First-principles data

r2SCAN+U predicts that AgMnF3 (space group Pnma) has a calculated smallest direct gap of 1.84 eV.
HSEsol predicts that olivine-type Mg2SiSe4 (spin-paired calculation) has a volume of 22.9 Å^3/atom.
r2SCAN gives rhombohedral NiMgO2 (space group R-3m, no. 166) a volume of 9.2 Å^3/atom.
r2SCAN predicts that monoclinic Mn3MgSr2Sb4 (space group C2, no. 5) has a calculated electronic band gap of 0.65 eV.
In the lab, Cu3TlS2 (C2/m) shows a formation enthalpy of -145.8 kJ/mol (298 K, EMF). r2SCAN+rVV10 predicts that monoclinic Cu3TlS2 (space group C2/m, no. 12) has a formation energy from the elements of -0.29 eV/atom.
PBE gives tetragonal barium copper sulfide fluoride (BaCuSF) (space group P4/nmm, no. 129) a volume of 19.3 Å^3/atom.
r2SCAN+rVV10 predicts that trigonal Ta4C2PCl (space group P-3m1, no. 164) has a formation energy from the elements of -0.90 eV/atom.
r2SCAN+rVV10 gives K2PtC2 (space group P-3m1) a modulus of rigidity (G) of 20 GPa and a Young's modulus of 53 GPa.
When PbSnF4 (fluorite, Fm-3m) is measured, the band gap is 3.5 eV (quenched to room temperature). HSE06 gives tetragonal lead tin tetrafluoride a calculated electronic band gap of 4.32 eV.
r2SCAN gives monoclinic Be11Li2H24 (space group Cc, no. 9) a calculated electronic band gap of 4.58 eV.
r2SCAN gives monoclinic K3BP2 (space group C2/c, no. 15) a net magnetization of 0.00 μB per atom.
PBEsol+DMFT at 600 K, paramagnetic predicts that tetragonal chromium antimonate (CrSbO4) (space group I41md, no. 109) (double counting: following, kelvin: 600) has a calculated energy gap of the paramagnetic state from dynamical mean-field theory of 1.9 eV, a maximum single-axis long-lived local moment of the paramagnetic phase from DMFT of 2.9 μB and a maximum DMFT instantaneous local moment √⟨m_z²⟩ of 3.08 μB.
r2SCAN predicts that cubic Mg7Li9N8 (space group F-43m, no. 216) has a formation energy from the elements of -0.70 eV/atom.
r2SCAN+U predicts that tetragonal CrMgRb2F6 (space group P4/mmm, no. 123) has a highest magnetic moment on any atom of 3.17 μB, a magnetisation μ0M of 0.00 T and a magnetic energy difference ΔE = E_other − EFM (lowest-energy other order) of -5.2 meV per magnetic atom.
r2SCAN+rVV10 predicts that trigonal Mg2YbSb2 (space group P-3m1, no. 164) has a ρ of 5.62 g cm⁻³, an energy above the convex hull of competing phases of -91 meV atom⁻¹, a cohesive energy of 3.14 eV/atom and a DOS at the Fermi level of 0.17 per eV per atom.
r2SCAN+U gives triclinic GaCoF7 (space group P-1, no. 2) a volume of 11.9 Å^3/atom.